First-principles data

[r²SCAN] hexagonal Ce3Al (remark: in its own antiferromagnetic order): magnetic moment = 0.00 μB per atom
[r²SCANh] cerium tetraboride (No. 127): magnetic moment = 0.18 μB per atom